amorphous HfO2 with 6.7 OH/nm², reaction O-H* + Hf(MeCp)2Me(OMe) → O-Hf(MeCp)2(OMe)* + CH4 (Hf(MeCp)2Me(OMe) = methoxo(methyl)bis(methylcyclopentadienyl)hafnium) at a full inhibitor layer of ethanol (bound by EtOH + OH* → C2H5O* + H2O; 5.9 per nm²), less one molecule per cell,, supercell area of 1.19 nm² | HSE06-D3(BJ)//r2SCAN+rVV10 (remark: not checked against measurements; a spectator ligand has slipped on or left its metal; one patch of a glass that a learned potential made) | ETS relative to the separated reactants 1.50 eV | energy barrier with respect to the adsorbed state 2.53 eV | inhibitor-induced shift in transition-state energy (inhibited minus uninhibited surface, each at its best site) 2.17 eV | ΔE_rxn (separated reactants → adsorbed products) -0.32 eV | ΔE_rxn (separated reactants → separated products) -0.40 eV
clean ruthenium (0001) surface, reaction Hf(MeCp)2Me2 → C14H19Hf* + H* (by C-H scission; Hf(MeCp)2Me2 = dimethylbis(methylcyclopentadienyl)hafnium), supercell area of 1.57 nm² | rev-vdW-DF2//r2SCAN+rVV10 (remark: r2SCAN+rVV10 missed its lab check on barriers; a higher saddle may lie on the way; a lower path may exist) | ETS relative to the separated reactants -2.10 eV